DFT results

According to rVV10, NaVOCl4 (space group C2) has a mean distance from the V site to its 2 nearest neighbours of 1.935 Å.